Simulation summary

Crystal & Space group & Theory & abs. cross section per particle volume (small sphere in water, 400–700 nm) [μm²/μm³] & abs. cross section per particle volume (small sphere in water, 700–1350 nm) [μm²/μm³] \\
\hline
NiAuBi4 & C2/c & r2SCAN+rVV10 & 10 & 3.5 \\
Hf1 Mg2 N4 Ta1 & P2/m, #10 & r2SCAN & 1.8 & 26 \\
As1 Pd8 Sn2 & P4/mmm, #123 & r2SCAN & 16 & 3.4 \\
Co2 Rh3 & C2/m, #12 & r2SCAN & 9.7 & 2.2 \\
Cu2 Pd1 Y3 & P4/mmm, #123 & r2SCAN & 31 & 6.3 \\
Sn1 Te1 Y1 & P4/nmm, #129 & r2SCAN+rVV10 & 17 & 6.5 \\
Co1 Ge1 Ni1 Ti1 & I-4m2, #119 & r2SCAN & 8.8 & 3.5 \\
Ga1 Pd12 Sb3 & P4/mmm, #123 & r2SCAN & 13 & 3.1 \\